tetragonal Ba2 O4 Tc1 (#139) was studied in r²SCAN shifted to the HSE06 gap, where its optical absorption edge at 1 μm⁻¹ (direct transitions only) equals 3.20 eV, its calculated absorption onset relative to the band gap equals 0.29 eV, its optical absorption edge at 10 μm⁻¹ (direct transitions only) equals 3.31 eV, its linear absorption coefficient (direct transitions, 589 nm) equals 0.00 per μm and its theoretical maximum power conversion efficiency of a 0.5 μm thick solar cell from direct absorption equals 2.6 %.
Within r²SCAN shifted to the HSE06 gap, monoclinic Eu1 H1 O5 S1 (#14) is found to have an optical absorption edge at 1 μm⁻¹ (direct transitions only) of 3.07 eV, a calculated absorption onset relative to the band gap of 0.09 eV, an optical absorption edge at 10 μm⁻¹ (direct transitions only) of 3.09 eV, a linear absorption coefficient (direct transitions, 589 nm) of 0.00 per μm and a theoretical maximum power conversion efficiency of a 0.5 μm thick solar cell from direct absorption of 3.6 %.
Within r²SCAN+rVV10 shifted to the HSE06 gap, monoclinic C10H12CoN6O6 (#15) is found to have an optical absorption edge at 1 μm⁻¹ (direct transitions only) of 3.15 eV, a calculated absorption onset relative to the band gap of 0.04 eV, an optical absorption edge at 10 μm⁻¹ (direct transitions only) of 3.16 eV, a linear absorption coefficient (direct transitions, 589 nm) of 0.00 per μm and a theoretical maximum power conversion efficiency of a 0.5 μm thick solar cell from direct absorption of 2.9 %.
tetragonal SrC2 (I4/mmm) was studied in r²SCAN shifted to the HSE06 gap, where its optical absorption edge at 1 μm⁻¹ (direct transitions only) equals 3.89 eV, its calculated absorption onset relative to the band gap equals 0.94 eV, its optical absorption edge at 10 μm⁻¹ (direct transitions only) equals 4.46 eV, its linear absorption coefficient (direct transitions, 589 nm) equals 0.00 per μm and its theoretical maximum power conversion efficiency of a 0.5 μm thick solar cell from direct absorption equals 0.1 %.